{"formula": "YScSeS2", "sg": "Pnma", "xc": "r²SCAN", "incompressibility [GPa]": 71}
{"formula": "HgF₂", "sg": "P6₃mc", "xc": "HSE06", "calculated bandgap energy [eV]": 2.55}
{"formula": "La4RhTe3", "sg": "I4132", "xc": "r2SCAN+rVV10", "average volume per atom [Å^3/atom]": 32.3}
{"formula": "Sc₃Hf₂B₄N₃", "sg": "P6₃mc", "case": "(101̄0) face", "xc": "PBEsol", "surface formation energy [J/m²]": 3.00}
{"formula": "Ca₅Pt₃", "sg": "I4/mcm", "case": "(101) face", "xc": "r²SCAN", "workfunction [eV]": 2.72}
{"formula": "SbAsOSeS", "sg": "P21/c", "xc": "r2SCAN+D4", "D_calc [g/cm^3]": 4.56}
{"formula": "Cd₂AlTaO₆", "sg": "R3", "xc": "HSE06", "calculated bandgap energy [eV]": 4.50}
{"formula": "Sc₄Hf₄SnC₆", "sg": "P2/m", "xc": "r²SCAN", "total magnetic moment per atom [μB/atom]": 0.00}
{"formula": "TiV₅W₃Ag", "sg": "P4/nmm", "xc": "PBEsol", "heat of formation [eV/atom]": -0.05}
{"formula": "Na2BiScTe4", "sg": "P2/m", "case": "(111) surface", "xc": "r2SCAN+rVV10", "IP [eV]": 4.96}
{"formula": "Sr₆Ni₃O₁₁", "sg": "Immm", "xc": "r²SCAN", "remark": "the magnetic order is undecided", "largest atomic magnetic moment [μB]": 0.77, "μ_0M_s [T]": 0.10, "absolute DOS spin polarization at E_F [%]": 69, "energy change from FM to the most stable non-FM ordering [meV per magnetic atom]": 0.0}
{"formula": "SrSn₂As₂", "sg": "R3̄m", "xc": "rev-vdW-DF2", "calculated monolayer E_g,dir − E_g [eV]": 0.00, "monolayer ionization potential [eV]": 4.57, "work function difference ΔΦ between the two faces of a free-standing layer [eV]": 0.00, "calculated E_g(monolayer) − E_g(bulk) [eV]": 0.99, "isolated-layer net areal moment density m/A [μB per nm²]": 0}
{"formula": "Ti₂V₂Au₆N₃", "sg": "R3̄m", "xc": "r²SCAN", "total magnetic moment per atom [μB/atom]": 0.00}
{"formula": "La₂AgPO₂", "sg": "C2/m", "xc": "r²SCAN", "total magnetic moment per atom [μB/atom]": 0.00}
{"formula": "AuTiRuO₆", "sg": "P2/m", "xc": "r²SCAN", "remark": "the magnetic order is undecided", "total magnetic moment per atom [μB/atom]": 0.00}
{"formula": "SrCaAgIO6", "sg": "Pc", "case": "(10-1) surface", "xc": "r²SCAN", "surface formation energy [J/m²]": 0.77}
{"formula": "Ti₂W₃SbAs₉", "sg": "C2/m", "xc": "r²SCAN", "D_calc [g/cm^3]": 9.03, "ΔE vs. competing phases [meV/atom]": 48, "cohesive energy [eV/atom]": 4.41, "density of states at the Fermi level [per eV per atom]": 0.18}
{"formula": "TiNbO₃", "sg": "R3̄", "xc": "r2SCAN+U", "remark": "the magnetic order is undecided", "largest atomic magnetic moment [μB]": 0.33, "μ_0M_s [T]": 0.00, "energy change from FM to the most stable non-FM ordering [meV per magnetic atom]": -3}
{"formula": "Zr₃Ru₁₂AlC₄", "sg": "P4/mmm", "xc": "HSE06", "heat of formation [eV/atom]": -0.45}
{"formula": "TlAsO4", "sg": "Cmcm", "xc": "G0W0@r2SCAN (with r2SCAN's spin-orbit coupling added)", "calculated direct bandgap E_g,dir (G0W0 with SOC) [eV]": 2.83, "calculated difference between the direct and fundamental band gaps (G0W0+SOC) [eV]": 0.41}
{"formula": "ThB2", "sg": "P6/mmm", "xc": "r²SCAN", "average volume per atom [Å^3/atom]": 13.6}
{"formula": "Eu₃GaO", "sg": "Imma", "case": "(211) face", "xc": "r²SCAN", "workfunction [eV]": 2.82}
{"formula": "Ba2BeSiO2N2", "sg": "C2/m", "xc": "r2SCAN+rVV10", "G-modulus [GPa]": 38, "Young's modulus [GPa]": 102}
{"formula": "Ti13Si4B22", "sg": "Pmmm", "xc": "PBEsol", "D_calc [g/cm^3]": 4.51, "ΔE vs. competing phases [meV/atom]": 34, "density of states at the Fermi level [per eV per atom]": 0.17}
{"formula": "Ni₃PdSe₂", "sg": "Pmma", "xc": "r²SCAN", "D_calc [g/cm^3]": 8.58, "ΔE vs. competing phases [meV/atom]": 208, "cohesive energy [eV/atom]": 3.90, "density of states at the Fermi level [per eV per atom]": 0.76}
{"formula": "Pd₅AuSn₂", "sg": "Pbam", "xc": "r²SCAN", "D_calc [g/cm^3]": 12.23, "ΔE vs. competing phases [meV/atom]": 15, "cohesive energy [eV/atom]": 4.24, "density of states at the Fermi level [per eV per atom]": 0.40}
{"formula": "Ca₆N₂Te₃", "sg": "R3̄c", "xc": "HSE06", "calculated bandgap energy [eV]": 2.85}
{"formula": "PtSeS", "sg": "P3m1", "xc": "HSE06", "calculated bandgap energy [eV]": 0.55}
{"formula": "NiMo2O7", "sg": "P-1", "case": "(010) surface", "xc": "r2SCAN+U+rVV10", "VBM depth below vacuum (semi-local functional) [eV]": 9.07, "electron affinity E_ea calculated with a semilocal XC functional [eV]": 6.55}
{"formula": "Mg₆TiO₈", "sg": "C2/m", "case": "(001) face", "xc": "r²SCAN", "surface formation energy [J/m²]": 1.83}
{"formula": "La₅Th₃Ge₆", "sg": "R3", "case": "(022̄1) face", "xc": "r²SCAN", "surface formation energy [J/m²]": 1.05}
{"formula": "Mg₂Ni₃O₆", "sg": "C2/m", "xc": "r²SCAN", "average volume per atom [Å^3/atom]": 9.6}